Computed values

crystal	symmetry	system	functional	remark	result
RbCdInI4Br2	C2	-	DFT-r2SCAN	-	elastic-constant Debye temperature TD 100.1 K
Al₂As₃Ga₆N₅	#1	Ga_As[0] (site 2 of 3), 32-atom cell, from the pure elements	DFT-PBEsol	doubtful: it relaxed to a cell whose proportions differ from the given one's by over 8%	defect formation enthalpy ΔHf 1.06 eV
Ca₂Li₃Pt₃Sr₄	#1	-	PET-OMat-S (machine-learned potential)	-	GH 12.00 GPa; Young's modulus (Voigt–Reuss–Hill average) 30.02 GPa; highest phonon frequency at q = 0 for the cell used in the calculation 409.4 cm-1; enthalpy of mixing ΔH_mix from the R3m end members Sr₂PtLi and Ca₂PtLi 2.982 meV per atom; Voigt-Reuss-Hill Poisson ratio ν_VRH 0.251; aggregate compressional wave velocity VP 2.803 km s⁻¹
Te4O6ClF3	P1	-	HSE06+D3	-	atomic volume 16.8 Å³/atom
LaGa3	C2/m	Sn substituting for Ga (site 3 of 3), 1 in 24	DFT-HSE06	-	N(E) within ~0.4 eV of EF 0.243 states/eV per atom
Hf₃S₂Se₆Ti	#12	V_Hf[0] (next to 4 S and 2 Se), 36-atom cell, from the pure elements	r2SCAN+D3(BJ)	-	defect formation enthalpy ΔHf 8.51 eV
Al₃As₂GaSb₂	#38	-	DFT-r2SCAN	-	electron effective mass m* 0.13 m_e
Al₄O₁₀SiZr	#38	-	mBJ	doubtful	electron effective mass m* 5.14 m_e
Pt3SSe3Te2	Cm	-	r2SCAN+D3(BJ)-ATM	-	N(E) within ~0.4 eV of EF 0.217 states/eV per atom
Li2NiO6I	R3	neutral Li-on-I antisite, 40-atom cell	DFT-r2SCAN	-	mean outward relaxation of the nearest neighbours around the defect 0.192 Å; largest host-atom relaxation distance 0.239 Å
antiferroelectric CNNa	-	(001) surface plane, 19.4 Å film	MS1	-	theoretical E_gap 5.17 eV
BaCdO2	Pnma	-	DFT-r2SCAN	-	heat of formation -2.08 eV atom⁻¹
YbIn	Pm-3m	neutral Xe interstitial, 32-atom cell, from the pure elements	SG4	doubtful: it includes the strain energy of another functional's geometry	defect formation enthalpy ΔHf 5.64 eV
AlO₆Ta₂	#136	(100) surface plane, 9.3 Å film	r2SCAN+rVV10	-	electron affinity 4.02 eV
BiBr₆CsSr	#149	-	DFT-HSE06	-	lattice parameter a 7.759 Å; lattice parameter c 7.937 Å
HfS₂Se₂V	#12	nanosheet, 1 layer	HISS	-	workfunction 6.84 eV
Mo3Ge2Si4	I4/mmm	-	PET-OMat-S (machine-learned potential)	-	heat of formation -0.34 eV atom⁻¹
YHfCu4	P4/mmm	(110) surface, 9.4 Å film	DFT-HSE06	-	theoretical E_gap 0.00 eV
Al₄CO₄	#36	In_Al (site 2 of 3), 1 in 24	GW (G0W0 from r2SCAN)	-	theoretical maximum bandgap in the neighbourhood of the Fermi energy 5.633 eV; theoretical energy gap between occupied and unoccupied states 5.633 eV
Hf₂S₃Se₅Zr₂	#1	P_Se (site 4 of 5), 1 in 10	r2SCAN+D3(BJ)	-	substitution energy 2.24 eV
Al₆CuNi₃Pt₆	#107	-	PET-OMat-S (machine-learned potential)	-	heat of formation -0.54 eV atom⁻¹
Ca₃Cu₂Ga₉	#71	Si_Ga (6-fold site), 2.78% Si	DFT-r2SCAN	-	N(E) within ~0.4 eV of EF 0.264 states/eV per atom
Ge₂Lu₂O₇	#12	-	DFT-r2SCAN	-	electron effective mass m* 0.41 m_e
Al₂GeO₅	#63	-	DFT-PBEsol	-	theoretical E_gap 3.99 eV